Calculated properties

As$_2$Ga$_4$GeSe in I$\bar{4}$2m, #121; r2SCAN+rVV10; calculated VBM–CBM gap 0.93 eV
Sr3FeMoO7 in I4mm; r2SCAN+U; V/N 13.5 Å³/atom
Zn3Al2Te6 in R3, (10-17) surface; r2SCAN+rVV10; surface energy per unit area 0.54 J m⁻²
CdGeRb$_2$Te$_4$ in I$\bar{4}$2m, #121; r2SCAN+rVV10; net magnetic moment μ 0.00 Bohr magnetons per atom
Ge$_2$Ta in P6$_2$22, #180; r2SCAN meta-GGA; phonon-limited resistivity at 300 K along the most conductive direction (r2SCAN) 41.16 μΩ-cm; ρ$_{max}$/ρ$_{min}$ over crystal directions in r2SCAN 1.12; r2SCAN electron-phonon resistivity at 77 K in the Ziman approximation 7.02 μΩ-cm; r2SCAN phonon-limited TCR at 300 K 0.361 % per K; Drude momentum relaxation time at T = 300 K calculated with r²SCAN 7.3 fs; plasma energy ħω_p (r2SCAN) 3.87 eV
NiZr$_2$ in I4/mcm, #140; DFT (PBEsol); crystallographic density D$_x$ 7.55 g/cm^3; energy relative to competing phases -23 meV per atom; DOS at E$_F$ 1.06 per eV per atom; vs experiment: density 7.234 g/cm³ (single crystal, 293 K)
Bi$_2$S$_2$Te in R3m, #160; r2SCAN+rVV10; enthalpy of formation -0.38 eV atom⁻¹
Ag$_2$S$_4$SnZn in I$\bar{4}$, #82; HSE06 hybrid DFT; V/N 23.3 Å³/atom